Computed values

* NiSeO4 [Cmcm]: r2SCAN+rVV10 density 4.91 g/cm³, energy relative to competing phases -53 meV per atom, cohesive energy per atom 4.10 eV per atom; vs measured: density = 4.808 g/cm³ (NiSO4 type, 298 K, X-ray density, X-ray powder diffraction)
* Na₂Sr₃LaCuZn₄Si₅ [P6₃mc, no. 186]: r2SCAN+rVV10 density 4.24 g/cm³, energy relative to competing phases 38 meV per atom, cohesive energy per atom 3.39 eV per atom, total density of states (TDOS) at E_F 0.24 per eV per atom